r²SCAN-D4//PBE0-D3(BJ) gives the gas-phase reaction SiI(CH3)3 → Si(CH3)3 + I (remark: not checked against measurements) a reaction enthalpy at 298 K of 326.7 kJ/mol. scalar-relativistic LDA predicts that a two-atom system of uncharged Ag and Lu in free space (lowest-energy electronic solution found, vs. two non-interacting atoms) (remark: not checked against measurements) has an interaction energy (0.4 Å apart) of 7506.6 eV, an interaction energy (0.45 Å apart) of 5201.1 eV, an interaction energy (0.5 Å apart) of 3648.9 eV, an interaction energy (0.6 Å apart) of 1939.7 eV, an interaction energy (0.7 Å apart) of 1100.3 eV and an interaction energy (0.8 Å apart) of 638.0 eV. scalar-relativistic MP2 gives a two-atom system of uncharged Br and Lu in free space (lowest electronic state found, classical scattering, repulsive part of the potential, vs. center-of-mass energy) (remark: not checked against measurements; less sure, as one determinant describes the pair poorly) a momentum-transfer cross section (at 100 eV) of 4.90 Å², a momentum-transfer cross section (at 300 eV) of 3.09 Å² and a momentum-transfer cross section (at 1000 eV) of 1.72 Å². HSE06 on r²SCAN+rVV10 geometries predicts that the nonpolar Pbcn phase of HfO2 with 6.25% cation-site Al and 3.12% anion-site F substitution (cell and ions relaxed to zero stress, single Hf30Al2O62F2 SQS cell) (remark: not checked against measurements) has a highest filled level relative to the polar Pca21 phase's (aligned at the anions) of -0.28 eV and a lowest empty level relative to the polar Pca21 phase's (aligned at the anions) of 0.01 eV. CCSD(T)//ωB97X-D3(BJ) gives gaseous c-C3H6 (name: cyclopropane) a vertical ionization energy of 10.95 eV and an adiabatic ionization energy of 9.78 eV. r²SCAN ΔSCF gives a Ga atom (with a share of the trapped electrons; neighbours O at 1.92, 1.96 and 1.97 Å; nearest metal Zn at 2.46 Å; 2.87 Å from the defect) at an O vacancy holding one H (charge -1; as H on metal; the missing O was bonded to 1 In, 2 Ga and 1 Zn; nearest metals Zn at 1.8 Å, Ga at 2.2 Å, Ga at 2.4 Å, In at 2.5 Å and Ga at 2.9 Å) in glassy InGaZnO4 (remark: not checked against measurements; a learned potential made the glass; it may ionize in a larger cell; metals trap two of the electrons, and in HSE06 such forms are almost never as stable as charge +1; includes a lasting rearrangement of the glass; without the cell's charged background, about 0.2 eV higher per unit of positive charge) a core-level Ga 2p binding-energy shift (relative to its element's mean in the defect-free film) of -0.29 eV. scalar-relativistic MP2 gives an isolated pair of neutral Br and Ru atoms (lowest electronic state found, relative to the separate atoms) (remark: not checked against measurements) an interaction energy (1.6 Å apart) of 8.174 eV, an interaction energy (1.8 Å apart) of 0.663 eV, an interaction energy (2 Å apart) of -2.240 eV and an interaction energy (2.2 Å apart) of -3.170 eV. DFT (LDA) gives layer-ordered wurtzite AlN with dopants filling adjoining basal planes in succession (Mg on 25% and Zr on 25% of all cation sites) (relaxed lattice, Al24Mg12Zr12N48 simulation cell) (remark: the same calculation in r2SCAN+rVV10 missed its lab check) an optical permittivity perpendicular to c of 5.81 and an optical permittivity along c of 5.77. r²SCAN+rVV10 gives Hf(OMe)4 adsorbed on β-Si3N4(0001) with 6.0 NH2 and 6.0 NH per nm² (coverage 0.67 per nm², intact) a net Bader charge on the adsorbate of -0.08 e and a vacuum level shift on adsorption of 0.24 eV. r²SCAN+rVV10 gives a vacuum-separated Hf0.5Zr0.5O2 (011) slab containing 8 cation planes and constructed from the non-centrosymmetric orthorhombic structure (space group Pca2_1) (polar c axis, alternating Hf/Zr planes, 3 × (O → 2 F) per 37 Å² surface cell on each side) (remark: not checked against measurements; rough) an energy of a triplet state above the singlet of 4.7 eV. DFT (r2SCAN) predicts that O/Ir(110) (fcc Ir) at 15.1 O atoms/nm² after random deposition and annealing (averaged over 2 configurations, surface cell area 125 Å²) (remark: not checked against measurements) has a fraction of reflected electrons that keep their in-plane wavevector of 0.23 and a fraction of electrons reflected into another band of 0.51. DFT (r2SCAN) gives oxygen vacancy with 2 incorporated fluorine atoms near the interface of amorphous HfO2 on amorphous InGa3Zn2O8 (distance from interface 1 into the amorphous InGa3Zn2O8: 2.5 Å) (remark: one site in one model; includes a wider rearrangement of the stack; a lower structure may be missing; not checked against measurements) a binding energy (positive if bound) relative to 2 separate atoms of interstitial F 5.4 Å into the amorphous InGa3Zn2O8 (Fermi level at the VBM of amorphous InGa3Zn2O8) of -0.89 eV, a binding energy (positive if bound) relative to 2 separate atoms of interstitial F 5.4 Å into the amorphous InGa3Zn2O8 (Fermi level at mid-gap of amorphous InGa3Zn2O8) of 1.98 eV and a binding energy (positive if bound) relative to 2 separate atoms of interstitial F 5.4 Å into the amorphous InGa3Zn2O8 (Fermi level at the CBM of amorphous InGa3Zn2O8) of 1.98 eV. harmonic transition-state theory on rev-vdW-DF2 gives the reaction SiH(CH3)3* → SiH(CH3)2* + CH3* on Mo(110) (remark: this method missed its lab check on barriers; it probably has a faster way to split) a log10 of the forward rate constant in s⁻¹ (200 °C) of 4.6, a log10 of the forward rate constant in s⁻¹ (300 °C) of 5.7, a log10 of the forward rate constant in s⁻¹ (400 °C) of 6.5, a log10 of the backward rate constant in s⁻¹ (300 °C, per site at unit coverages) of -8.3 and a log10 of the reaction probability per collision from the gas (300 °C) of -6.4. CCSD(T)//PBE0-D3(BJ) predicts that the gas-phase reaction BiH2 → BiH + H (remark: not checked against measurements; spin-orbit coupling is treated only roughly) has a bond dissociation enthalpy at 298 K of 203.4 kJ/mol. DFT (r2SCAN) gives an O atom (bonded to 4 In; to 3 In without the defect; 2.47 Å from the defect) at interstitial H (charge -1; as H on metal; nearest metals In at 1.8 Å, In at 2.0 Å, In at 2.5 Å, In at 3.3 Å and In at 3.7 Å) in glassy In2O3 (remark: not checked against measurements; a learned potential made the glass; usually not the lowest form at this charge; without the cell's charged background, about 0.2 eV higher per unit of positive charge; with the core hole its sign may differ) an initial-state O 1s binding-energy shift (relative to its element's mean in the defect-free film) of -0.20 eV and an initial-state O 1s binding-energy shift (relative to the same atom without the defect) of -0.19 eV. r²SCAN+rVV10 gives an N atom (in C2H6N; bonded to 2 C, and to 2 Zr of the surface) of the adsorbed product of the step SiMe3(NMe2) → SiMe3* + NMe2* on clean m-ZrO2(-111) (adsorption density 0.75 nm⁻²) (remark: the product may have lower forms) a bond length N-C of 1.47 Å, a shortest bond length N-Zr (to the surface) of 2.28 Å, a longest bond length N-Zr (to the surface) of 2.57 Å and a height above the adsorbate-free surface's top heavy atom of 0.7 Å. r²SCAN+rVV10//rev-vdW-DF2 predicts that SiHCl(a) → SiH(a) + Cl(a) on the Si-terminated (111) face of NiSi2 (remark: the same calculation in rev-vdW-DF2 missed its lab check) has an activation barrier from the adsorbed reactant of 0.29 eV. r²SCAN with HSE06 band edges gives Mg on Hf's site in HfSiO4 [I41/amd] (in the growth that favours it most, with chemical potentials relative to the elements of -5.11 eV for Mg and -9.38 eV for Hf) (remark: not checked against measurements) a formation energy with Fermi level at valence band top (charge 0) of 5.11 eV, a formation energy with Fermi level at valence band top (charge -2) of 7.20 eV and a formation energy with Fermi level in mid gap of -0.05 eV. RPBE gives TiN [Fm-3m] ((110)[1-10] shear with a fixed superimposed hydrostatic pressure of 4 GPa, other stresses relaxed to their hydrostatic values, stress and strain in excess of the hydrostatic preload) (remark: not checked against measurements; in r2SCAN an instability sets in before the peak) an ideal shear strength (first peak of the true stress) of 28.2 GPa and an engineering shear strain at the peak stress of 21 %. hybrid DFT (HSE06) predicts that Hf on C's site in C [Fd-3m] has a zero phonon line (electron capture at charge +1) of 4.80 eV, a relaxation energy (electron capture at charge +1) of 0.36 eV, a mean phonon energy (electron capture at charge +1) of 94 meV, a lower bound on the Huang Rhys factor (electron capture at charge +1) of 3.8, a classical barrier to nonradiative capture (electron capture at charge +1) of 13.66 eV and an emission peak if radiative (electron capture at charge +1) of 4.44 eV. B2GP-PLYP-D3(BJ)//ωB97X-D3(BJ) gives the appearance of O⁺ from gaseous HCOF under electron impact (co-products: CHF + 2 e⁻) (remark: not checked against measurements) a thermochemical threshold energy at 0 K of 21.65 eV. r²SCAN-D4//ωB97X-D3(BJ) predicts that the appearance of Cl⁺ from gaseous VCl2 under electron impact (co-products: VCl + 2 e⁻) (remark: not checked against measurements) has a thermochemical threshold energy at 0 K of 17.78 eV. ωB97M-V/C-PCM//B3LYP-D4 with no outer waters gives the ligand exchange [Cu(H2O)6]²⁺ + C3H6NO2⁻ ⇄ [Cu(C3H6NO2)(H2O)4]⁺ + 2 H2O in aqueous medium (ligand, in any protonation state: β-alaninate) (remark: the same calculation in ωB97M-V/SMD missed its lab check) a log10 of the binding constant at 25 °C of 23.6. transition-state theory on optB88-vdW//r²SCAN+rVV10 gives tetrakis(dimethylamido)hafnium adsorbed on a full inhibitor layer of dichlorodimethylsilane (bound by SiMe2Cl2 + H* → SiC2H6Cl* + HCl; 2.8 per nm²), less one molecule per cell, on non-crystalline SiO2 with 4.1 surface OH groups per square nanometer (in-plane cell area 1.45 nm²) (remark: not checked against measurements; one patch of a glass that a learned potential made; the slab has a lower form; with estimated vibrations) a Arrhenius activation energy of molecular desorption (250 °C) of 0.98 eV, a log10 of the rate constant of molecular desorption in s⁻¹ (150 °C) of 7.4, a log10 of the rate constant of molecular desorption in s⁻¹ (250 °C) of 9.6 and a log10 of the rate constant of molecular desorption in s⁻¹ (350 °C) of 11.1.